formula & symmetry & method & result \\
\hline
In$_{2}$Pd & Fddd, orthorhombic & r²SCAN & nearest neighbours (Pd–In) 2.74 Å \\
CoMnY & Imma, orthorhombic & r²SCAN & nearest neighbours (Co–Co) 2.60 Å; nearest neighbours (Mn–Co) 2.60 Å; nearest neighbours (Y–Co) 2.91 Å \\
SnMg$_{3}$SrN$_{4}$ & I4$_{1}$/a, tetragonal & r²SCAN & nearest neighbours (Mg–N) 2.04 Å; nearest neighbours (Sn–N) 2.05 Å; nearest neighbours (Sr–N) 2.85 Å \\
Mn3Ni12Sn & P4/mmm & r²SCAN & nearest neighbours (Ni–Ni) 2.49 Å; nearest neighbours (Mn–Ni) 2.50 Å; nearest neighbours (Ni–Sn) 2.55 Å \\
Al$_{2}$AgTe$_{3}$Br & Cm, monoclinic & r2SCAN+rVV10 & nearest neighbours (Al–Br) 2.32 Å; nearest neighbours (Al–Te) 2.60 Å; nearest neighbours (Ag–Te) 2.70 Å \\
Au$_{2}$CuGeTe$_{4}$ & I-4, tetragonal & r2SCAN+rVV10 & nearest neighbours (Cu–Te) 2.53 Å; nearest neighbours (Ge–Te) 2.64 Å; nearest neighbours (Au–Te) 2.69 Å \\
Ir8Cu & I4/mmm & r²SCAN & nearest neighbours (Ir–Ir) 2.66 Å; nearest neighbours (Ir–Cu) 2.70 Å \\
Mg2ZnF6 & P-3m1 & r²SCAN & nearest neighbours (Mg–F) 1.97 Å; nearest neighbours (Zn–F) 2.03 Å \\
VZnBiO$_{5}$ & P2$_{1}$/c, monoclinic & r²SCAN & nearest neighbours (V–O) 1.69 Å; nearest neighbours (Zn–O) 1.99 Å; nearest neighbours (Bi–O) 2.15 Å \\
NbFe4In & F-43m & r²SCAN & nearest neighbours (Fe–Fe) 2.45 Å; nearest neighbours (Fe–In) 2.88 Å; nearest neighbours (Nb–Fe) 2.88 Å \\
TaVW4 & P4/mmm & r²SCAN & nearest neighbours (V–W) 2.70 Å; nearest neighbours (W–W) 2.72 Å; nearest neighbours (Ta–W) 2.78 Å \\
La4RuAu3 & P4/mmm & r²SCAN & nearest neighbours (La–Ru) 3.11 Å; nearest neighbours (La–Au) 3.23 Å \\
Pt$_{2}$Pd$_{4}$Mg & C2/m, monoclinic & r²SCAN & nearest neighbours (Mg–Pd) 2.74 Å; nearest neighbours (Pd–Pt) 2.75 Å \\
Al$_{2}$InN$_{3}$ & Cc, monoclinic & r²SCAN & nearest neighbours (Al–N) 1.87 Å; nearest neighbours (In–N) 2.13 Å \\
Pb$_{2}$RbIO$_{6}$ & P2$_{1}$/c, monoclinic & r²SCAN & nearest neighbours (I–O) 1.88 Å; nearest neighbours (Pb–O) 2.39 Å; nearest neighbours (Rb–O) 2.77 Å \\
Mo$_{2}$WV$_{2}$ & R-3m, rhombohedral & r²SCAN & nearest neighbours (V–Mo) 2.66 Å; nearest neighbours (V–W) 2.66 Å \\